Ti4Co7Sn6 [R-3m]
functional: r²SCAN
n(Sn 5p) per atom summed over filled states: 3.1
occupied Sn 5p band center relative to the Fermi level: -3.63 eV

MgNb2Co3Sb3 [Cc]
functional: r²SCAN
electric field gradient (EFG) V$_{zz}$ at magnesium nuclei: -0.27 ×10²¹ V/m²
η$_Q$(Mg): 0.43
magnitude of the Mg quadrupole coupling constant: 1.28 MHz
maximum magnesium nuclear quadrupole resonance (NQR) frequency: 0.370 MHz

CsCaHF2 [P4/mmm]
functional: r²SCAN
first-neighbor distance r(Ca–F): 2.26 angstrom
first-neighbor distance r(Ca–H): 2.28 angstrom
first-neighbor distance r(Cs–H): 3.20 angstrom

La5Zn2Sn [I4/mcm]
functional: r²SCAN
crystallographic density D$_x$: 6.32 g/cm^3

Li$_2$TlInTe$_4$ [No. 82]
functional: r²SCAN+rVV10
n(Te 5s) per atom summed over filled states: 1.7
centre of gravity of the occupied Te 5s states with respect to the top of the valence band: -10.32 eV
n(Te 5p) per atom summed over filled states: 4.6
centre of gravity of the occupied Te 5p states with respect to the top of the valence band: -1.58 eV

Ba$_2$IrO$_5$ [No. 62]
functional: r²SCAN
n(Ba 5p) per atom summed over filled states: 5.9
centre of gravity of the occupied Ba 5p states with respect to the top of the valence band: -11.22 eV
n(Ir 5d) per atom summed over filled states: 6.1
centre of gravity of the occupied Ir 5d states with respect to the top of the valence band: -5.01 eV
n(O 2p) per atom summed over filled states: 5.0
centre of gravity of the occupied O 2p states with respect to the top of the valence band: -2.73 eV

Fe$_2$VS$_4$ [No. 8]
functional: r²SCAN
calculated band-gap energy: 0.14 eV

Co20Al3B6 [Fm-3m]
functional: r²SCAN
V/N: 9.7 Å³/atom